According to LDA, TiO2 (anatase, 16 f.u.) with 2 of the Ti sites occupied by La and 1 of the O sites vacant (most favorable arrangement found, no external stress) (remark: the same calculation in r2SCAN+rVV10 missed its lab check; the rutile cell is partly reconstructed; the rutile cell can't hold a distortion that may lower it; the anatase cell is partly reconstructed; these methods wrongly put other TiO2 phases below rutile) has an energy with the rutile phase taken as zero of -59.5 meV per formula unit.
At the HSE06 on r2SCAN+rVV10 geometries level, baddeleyite-type TiO2 with 4 Zr for Ti in 8 formula units (quasi-random site occupation (one cell), zero-stress geometry) (remark: not checked against measurements; functionals give different forms of the baddeleyite-type cell; these methods wrongly put other TiO2 phases below rutile; the baddeleyite-type cell's phonons weren't tested) shows an energy with the rutile phase taken as zero of -67.2 meV per formula unit.
According to HSE06 on r2SCAN+rVV10 geometries, an α-PbO2-type (TiO2)_8 cell with Lu occupying 1 and Ta occupying 1 of the Ti positions (most favorable arrangement found, no external stress) (remark: the same calculation in r2SCAN+rVV10 missed its lab check; functionals give different forms of the α-PbO2-type cell; these methods wrongly put other TiO2 phases below rutile; the α-PbO2-type cell's phonons weren't tested) has an energy with the rutile phase taken as zero of -37.5 meV per formula unit.
According to r2SCAN+rVV10, an anatase TiO2 supercell of 8 formula units with 1 Ti replaced by Be and 2 H added interstitially (most favorable arrangement found, no external stress) (remark: this method missed its lab check; the rutile cell is partly reconstructed; these methods wrongly put other TiO2 phases below rutile) has an energy with the rutile phase taken as zero of 64.4 meV per formula unit.
According to r2SCAN+rVV10, anatase-type TiO2 with 1 Be on the Ti sublattice and 1 Be in interstitial positions per 8 formula units (most favorable arrangement found, no external stress) (remark: this method missed its lab check; the rutile cell is partly reconstructed; these methods wrongly put other TiO2 phases below rutile) has an energy with the rutile phase taken as zero of 156.3 meV per formula unit.
At the HSE06 on r2SCAN+rVV10 geometries level, an anatase TiO2 supercell of 8 formula units with 1 Ti replaced by Ba and 2 H added interstitially (most favorable arrangement found, no external stress) (remark: the same calculation in r2SCAN+rVV10 missed its lab check; the rutile cell is partly reconstructed; these methods wrongly put other TiO2 phases below rutile) shows an energy with the rutile phase taken as zero of -120.7 meV per formula unit.
According to PBEsol, an α-PbO2-type (TiO2)_8 cell with Sc occupying 4 and Ta occupying 4 of the Ti positions (most favorable arrangement found, no external stress) (remark: the same calculation in r2SCAN+rVV10 missed its lab check; these methods wrongly put other TiO2 phases below rutile; the α-PbO2-type cell's phonons weren't tested) has an energy with the rutile phase taken as zero of -49.2 meV per formula unit.
According to HSE06 on r2SCAN+rVV10 geometries, anatase-type TiO2 with Ti-site co-doping by 1 Nd and 1 Ta per 8 formula units (most favorable arrangement found, no external stress) (remark: the same calculation in r2SCAN+rVV10 missed its lab check; functionals give different forms of the rutile cell; these methods wrongly put other TiO2 phases below rutile) has an energy with the rutile phase taken as zero of -137.2 meV per formula unit.
According to r2SCAN+rVV10, TiO2 (anatase, 8 f.u. cell, 2 Zr in place of Ti) (quasi-random site occupation (one cell), zero-stress geometry) (remark: this method missed its lab check; these methods wrongly put other TiO2 phases below rutile) has an energy with the rutile phase taken as zero of -7.0 meV per formula unit.
At the PBEsol level, TiO2 (anatase, 8 f.u. cell, 2 Sn in place of Ti) (quasi-random site occupation (one cell), zero-stress geometry) (remark: the same calculation in r2SCAN+rVV10 missed its lab check; these methods wrongly put other TiO2 phases below rutile) shows an energy with the rutile phase taken as zero of -16.0 meV per formula unit.
At the HSE06 on r2SCAN+rVV10 geometries level, an α-PbO2-type (TiO2)_8 cell with Ga occupying 2 and Sb occupying 2 of the Ti positions (most favorable arrangement found, no external stress) (remark: the same calculation in r2SCAN+rVV10 missed its lab check; these methods wrongly put other TiO2 phases below rutile; the α-PbO2-type cell's phonons weren't tested) shows an energy with the rutile phase taken as zero of 52.2 meV per formula unit.
At the HSE06 on r2SCAN+rVV10 geometries level, anatase-type TiO2 with Ti-site co-doping by 2 Y and 1 W per 8 formula units (most favorable arrangement found, no external stress) (remark: the same calculation in r2SCAN+rVV10 missed its lab check; the anatase cell is partly reconstructed; these methods wrongly put other TiO2 phases below rutile) shows an energy with the rutile phase taken as zero of -124.8 meV per formula unit.
According to r2SCAN+rVV10, an α-PbO2-type (TiO2)_8 cell with Al occupying 1 and Ta occupying 1 of the Ti positions (most favorable arrangement found, no external stress) (remark: this method missed its lab check; these methods wrongly put other TiO2 phases below rutile; the α-PbO2-type cell's phonons weren't tested) has an energy with the rutile phase taken as zero of -28.2 meV per formula unit.
According to PBEsol, an anatase TiO2 supercell of 8 formula units with 2 Ti replaced by Ga and 2 Li added interstitially (most favorable arrangement found, no external stress) (remark: the same calculation in r2SCAN+rVV10 missed its lab check; functionals give different forms of the rutile cell; these methods wrongly put other TiO2 phases below rutile) has an energy with the rutile phase taken as zero of -62.9 meV per formula unit.
At the HSE06 on r2SCAN+rVV10 geometries level, an α-PbO2-type TiO2 supercell (8 formula units) containing 1 Ba_Ti and 2 F_O substitutional defects (most favorable arrangement found, no external stress) (remark: the same calculation in r2SCAN+rVV10 missed its lab check; the rutile cell is partly reconstructed; the α-PbO2-type cell is partly reconstructed; these methods wrongly put other TiO2 phases below rutile; the α-PbO2-type cell's phonons weren't tested) shows an energy with the rutile phase taken as zero of -36.8 meV per formula unit.
At the LDA level, an α-PbO2-type (TiO2)_8 cell with 2 Ti → Ge (quasi-random site occupation (one cell), zero-stress geometry) (remark: the same calculation in r2SCAN+rVV10 missed its lab check; these methods wrongly put other TiO2 phases below rutile; the α-PbO2-type cell's phonons weren't tested) shows an energy with the rutile phase taken as zero of -41.0 meV per formula unit.